DFT results

## TlMgEr (P-62m, No. 189)
DFT (r2SCAN) results
remark: 4f moments left out
net moment: 0.00 μB/atom

## SnHgSr (P63mc, No. 186)
r²SCANh results
net moment: 0.00 μB/atom

## Al3Pt2Ti (Pn-3m, No. 224)
DFT (r2SCAN) results
net moment: 0.29 μB/atom

## Rh2RbP2 (I4/mmm, No. 139)
r²SCAN+rVV10 results
net moment: 0.00 μB/atom